Benchmark for CeGaO3 (Pm-3m)

Lattice constant a
- lab: 3.87 Å (cubic perovskite, 298 K)
- calculated, PBEsol: 3.845 Å